Computed values

crystal & symmetry & case & functional & valence band maximum below the vacuum level [eV] \\
\hline
In3Ga2As2Sb3 & R3m & (11-20) surface, 6.6 Å film & HISS & 5.27 \\